Sc6P2SbAs3 (space group Cm) by PET-OMat-S (machine-learned potential) -> formation energy -1.32 eV per atom
La4Au3Ga (space group Pmm2) by DFT-PBEsol -> mean density of states in a window of roughly ±0.2 eV centred on E_F 0.968 states/eV per atom
boron monoselenide (space group R3̄m), pressure: 3 GPa by HSE06+D3 -> volume change -8.021 %
magnesium zinc cadmium oxide (Mg₂ZnCdO₄) (space group P1), ordered P1 structure by DFT-PBEsol -> volume per atom 10.4 Å³/atom
magnesium zinc mercury arsenide (Mg₄ZnHgAs₄) (space group P3m1), -4.5% [0001] uniaxial strain by DFT-r2SCAN -> threshold energy for strong absorption (10 per micrometer) 1.712 eV, reflectivity at 589 nm 40.28 %, index of refraction at 589 nm 4.157, k at 589 nm 1.117, index of refraction at 193 nm 1.145, k at 193 nm 2.593
copper gallium titanium selenide (CuGaTi₂Se₆) (space group R3) by DFT-PBEsol -> theoretical electronic band gap 0.00 eV
ZrTa₇ intermetallic (space group P4/mmm) by MACE-MPA-0 (machine-learned potential) -> Hill shear modulus 26.77 GPa, modulus of elasticity (Hill average) 76.25 GPa, elastic stiffness constant C11 215.6 GPa, elastic stiffness constant C12 149.5 GPa, elastic stiffness constant C13 150.9 GPa, elastic stiffness constant C33 184.1 GPa
Au3Ag4Cu2In3 (space group P3m1) by DFT-PBEsol -> formation energy 0.05 eV per atom
C₅H₅BO₄ (space group P2₁/c), +2.4% biaxial (001) strain at constant perpendicular cell length by DD-RSH-CAM -> theoretical electronic band gap 5.51 eV
beryllium mercury telluride (BeHg₃Te₄) (space group P4̄m2) by SevenNet-0 (machine-learned potential) -> incompressibility 40 GPa
lead cadmium tin selenide (PbCdSn₂Se₄) (space group P1̄) by DFT-r2SCAN -> formation energy -0.52 eV per atom
cerium zirconium oxide (Ce₂ZrO₆) (space group P3̄m1) by DFT-PBEsol -> theoretical smallest direct gap 1.867 eV